Computed values

MgZn7Se8 in F-43m was studied in HSE06, where its lattice thermal conductivity along the most conductive direction at 300 K from the Boltzmann transport equation with HSE06 equals 12.56 W m-1 K-1.
Li4OsH6 in R-3c (temperature: 300) was studied in HSE06, where its lattice thermal conductivity along the most conductive direction at 300 K from the Boltzmann transport equation with HSE06 equals 5.34 W m-1 K-1, its average isotopically pure lattice thermal conductivity at 300 K (BTE, HSE06) equals 4.36 W m-1 K-1, its HSE06-BTE ratio of four-phonon to total scattering for heat-conducting modes at T = 300 K equals 9.3 %, its HSE06 BTE mean free path Λ50 at 50% thermal conductivity accumulation at 300 K equals 18.1 nm, its HSE06 lattice thermal conductivity in the a direction at 300 K from the phonon BTE equals 3.78 W m-1 K-1 and its κL along b at 300 K (BTE, HSE06) equals 3.78 W m-1 K-1.
Within HSE06, Li4Fe(As3O9)2·4H2O in P-1 (temperature: 300) (remark: without scattering by spins) is found to have a lattice thermal conductivity along the most conductive direction at 300 K from the Boltzmann transport equation with HSE06 of 1.26 W m-1 K-1, an average isotopically pure lattice thermal conductivity at 300 K (BTE, HSE06) of 1.14 W m-1 K-1, a HSE06 lattice thermal conductivity in the a direction at 300 K from the phonon BTE of 1.07 W m-1 K-1, a κL along b at 300 K (BTE, HSE06) of 1.20 W m-1 K-1 and a HSE06 lattice thermal conductivity κ_lat in the c direction at 300 K from the phonon Boltzmann equation of 1.11 W m-1 K-1.
barium gallate (BaGa2O4) in P21/m (temperature: 300) was studied in HSE06, where its lattice thermal conductivity along the most conductive direction at 300 K from the Boltzmann transport equation with HSE06 equals 7.36 W m-1 K-1, its average isotopically pure lattice thermal conductivity at 300 K (BTE, HSE06) equals 5.47 W m-1 K-1, its HSE06-BTE ratio of four-phonon to total scattering for heat-conducting modes at T = 300 K equals 6.7 %, its HSE06 BTE mean free path Λ50 at 50% thermal conductivity accumulation at 300 K equals 22.6 nm, its HSE06 lattice thermal conductivity in the a direction at 300 K from the phonon BTE equals 7.35 W m-1 K-1 and its κL along b at 300 K (BTE, HSE06) equals 5.63 W m-1 K-1.